Calculated properties

## Pca2_1 HfO2 (100) slab in vacuum (6 cation layers), polar axis ∥ c, uncapped, 1×2 cell, Hf-site La doping in the surface cation plane, 2 La and 1 O vacancy per 51 Å²
r²SCAN+rVV10 results
remark: not checked against measurements; the doped film is only metastable
mean change on doping in the bond vectors of cation layer 1, counted from the face near the dopants: 0.96 Å
mean change on doping in the bond vectors of cation layer 2, counted from the face near the dopants: 0.41 Å
mean change on doping in the bond vectors of cation layer 3, counted from the face near the dopants: 0.17 Å
mean change on doping in the bond vectors of cation layer 4, counted from the face near the dopants: 0.07 Å
mean change on doping in the bond vectors of cation layer 5, counted from the face near the dopants: 0.05 Å
mean change on doping in the bond vectors of cation layer 6, counted from the face near the dopants: 0.03 Å

## unsupported 6-cation-layer Hf0.5Zr0.5O2 (-111) slab cleaved from the monoclinic P21/c phase, Hf and Zr in alternate planes, with 2 H2O taken up on each face, doped with 2 Y for Hf and 1 O vacancy per 44 Å² cell, dopants in the middle layers
r²SCAN+rVV10 results
remark: not checked against measurements; sensitive to the arrangement of H
mean bond-vector displacement upon doping in cation plane 1, counted from the undoped film's higher-vacuum-level face: 0.07 Å
mean bond-vector displacement upon doping in cation plane 2, counted from the undoped film's higher-vacuum-level face: 0.13 Å
mean bond-vector displacement upon doping in cation plane 3, counted from the undoped film's higher-vacuum-level face: 0.34 Å
mean bond-vector displacement upon doping in cation plane 4, counted from the undoped film's higher-vacuum-level face: 0.27 Å
mean bond-vector displacement upon doping in cation plane 5, counted from the undoped film's higher-vacuum-level face: 0.03 Å
mean bond-vector displacement upon doping in cation plane 6, counted from the undoped film's higher-vacuum-level face: 0.01 Å

## Pca2_1 ZrO2 (100) slab in vacuum (6 cation layers), polar axis along c, 1×2 supercell, clean surfaces, 1 Be substituting for Zr in the second cation layer, 1 O vacancy, both per 51 Å² supercell
r²SCAN+rVV10 results
remark: not checked against measurements
mean change on doping in the bond vectors of cation layer 1, counted from the face near the dopants: 0.67 Å
mean change on doping in the bond vectors of cation layer 2, counted from the face near the dopants: 0.59 Å
mean change on doping in the bond vectors of cation layer 3, counted from the face near the dopants: 0.09 Å
mean change on doping in the bond vectors of cation layer 4, counted from the face near the dopants: 0.03 Å
mean change on doping in the bond vectors of cation layer 5, counted from the face near the dopants: 0.01 Å
mean change on doping in the bond vectors of cation layer 6, counted from the face near the dopants: 0.01 Å

## unsupported 6-cation-layer ZrO2 (001) slab cleaved from the monoclinic P21/c phase, 2×1 cell, bare, doped with 1 N for O and 1 F for O per 54 Å² cell, dopants in the outermost cation layer
r²SCAN+rVV10 results
remark: not checked against measurements
mean change on doping in the bond vectors of cation layer 1, counted from the face near the dopants: 0.15 Å
mean change on doping in the bond vectors of cation layer 2, counted from the face near the dopants: 0.06 Å
mean change on doping in the bond vectors of cation layer 3, counted from the face near the dopants: 0.02 Å
mean change on doping in the bond vectors of cation layer 4, counted from the face near the dopants: 0.00 Å
mean change on doping in the bond vectors of cation layer 5, counted from the face near the dopants: 0.00 Å
mean change on doping in the bond vectors of cation layer 6, counted from the face near the dopants: 0.00 Å